Na₂HgSiTe₄ (I-42m) was studied in HSE06 (remark: without LO-TO splitting), where its highest zone-center phonon frequency equals 375 cm⁻¹.
Co₈Al₃C (P422) was studied in PBEsol, where its transverse speed of sound in a polycrystal equals 2.253 km/s and its elastic Debye temperature equals 341.8 K.
Within PET-OMat-S (machine-learned potential), Be₂STe (I-42d) is found to have a formation energy of -0.67 eV per atom.
Within HSE06, Fe₂Al₃Ga (C2) is found to have a calculated band gap of 0.69 eV.